Y2AsO2 (space group I4/mmm) was studied in DFT-r2SCAN (remark: without LO-TO splitting), where its highest zone-center phonon equals 570 cm⁻¹. Within DFT-PBEsol, Ca3Te2Se (space group Immm) (remark: without LO-TO splitting) is found to have a highest zone-center phonon of 197 cm⁻¹. triclinic GePb$_2$Si$_2$C$_4$Sn (space group No. 1) (uniaxial strain ε = -1% along [001]) was studied in DFT-r2SCAN (remark: without LO-TO splitting), where its highest zone-center phonon equals 743 cm⁻¹. Ga3Al2N4P (space group R3m) (+0.5% biaxial strain in the (10-10) plane) was studied in PET-OMAD-S (machine-learned potential) (remark: without LO-TO splitting), where its highest zone-center phonon equals 733 cm⁻¹. Within SevenNet-0 (machine-learned potential), orthorhombic PtCs$_2$I$_2$Br$_2$ (space group No. 25) (remark: without LO-TO splitting) is found to have a highest zone-center phonon of 195 cm⁻¹. Within rev-vdW-DF2, In4AsBi3 (space group P-43m) (remark: without LO-TO splitting) is found to have a highest zone-center phonon of 173 cm⁻¹. Ti$_2$MgO$_4$ spinel (space group No. 227) ((110)-plane biaxial strain: +1%) was studied in DFT-r2SCAN (remark: without LO-TO splitting), where its highest zone-center phonon equals 640 cm⁻¹. hexagonal CdHgSSe (space group No. 186) (same cell size and shape as HgZnSSe) was studied in PET-OMat-S (machine-learned potential) (remark: without LO-TO splitting), where its highest zone-center phonon equals 307 cm⁻¹. Within DFT-PBEsol, L12 GaFe$_3$ (space group No. 221) ((001) plane strained biaxially by +2%, remaining dimensions unchanged) (remark: without LO-TO splitting) is found to have a highest zone-center phonon of 281 cm⁻¹. chalcopyrite ZnGeSb$_2$ ((001)-plane biaxial strain: +3%) was studied in DFT-r2SCAN (remark: without LO-TO splitting), where its highest zone-center phonon equals 218 cm⁻¹. tetragonal ordered Cd$_{0.2}$Zn$_{0.8}$O (space group No. 119) was studied in DFT-r2SCAN (remark: without LO-TO splitting), where its highest zone-center phonon equals 545 cm⁻¹. Within HSE06+D3(BJ), trigonal PtTiS$_3$Te (space group No. 156) (same cell size and shape as ZrPtS$_3$Te) (remark: without LO-TO splitting) is found to have a highest zone-center phonon of 332 cm⁻¹. Within EAM (force field), D022 Ni$_3$W (remark: without LO-TO splitting) is found to have a highest zone-center phonon of 299 cm⁻¹. orthorhombic CoYLa (space group No. 71) was studied in HSE12 (remark: without LO-TO splitting), where its highest zone-center phonon equals 183 cm⁻¹. orthorhombic InAuNiPd (space group No. 47) was studied in DFT-r2SCAN (remark: without LO-TO splitting), where its highest zone-center phonon equals 197 cm⁻¹. monoclinic Zn$_4$SeS$_2$Te (space group No. 8) (uniaxial ε_[100] = +3.6%, ε$_⊥$ = 0) was studied in DFT-r2SCAN (remark: without LO-TO splitting), where its highest zone-center phonon equals 275 cm⁻¹.